1. w-AlN:La with La at 8.33% of cation sites, filling adjacent (0001) cation layers successively, fully relaxed Al44La4N48 supercell: r2SCAN+rVV10 mass density ρ 3.763 g/cm3, effective frequency of polar phonons polarised perpendicular to c 588 cm⁻¹, effective polar-mode frequency along the c-axis 545 cm⁻¹
2. wurtzite AlN doped with 41.7% Y on the cation sites, σ = 0, single SQS configuration, Al28Y20N48: r2SCAN+rVV10 mass density ρ 4.221 g/cm3, effective frequency of polar phonons polarised perpendicular to c 506 cm⁻¹, effective polar-mode frequency along the c-axis 421 cm⁻¹